Calculated properties

In_5 supported on the 0.5 ML (2×1) phase of O chemisorbed in the threefold hollows of W(110), putative global minimum, unreacted with the surface by DFT-PBEsol (remark: the same calculation in r2SCAN+rVV10 missed its lab check; a larger cell may hold a lower, longer shape; the flat form isn't level) -> binding energy per atom against isolated adatoms (positive if bound) 0.01 eV, binding energy per atom against free atoms (positive if bound) 2.74 eV, energy to split into adsorbed clusters of 3 and 2 atoms -0.36 eV